{"compound": "MoP", "space_group": "P-6m2", "system": "migration of the Mn interstitial", "method": "r²SCAN", "Q_Bader(Mn), lowest-energy state [e]": 0.09, "magnetic moment of the manganese atom in the minimum-energy configuration [Bohr magnetons]": 1.87, "defect-induced volume change upon relaxation, lowest-energy state [Å3]": 14.8, "d_min(Mn-P) in the lowest-energy configuration [Å]": 2.09, "d_min(Mn-Mo) in the lowest-energy configuration [Å]": 2.48}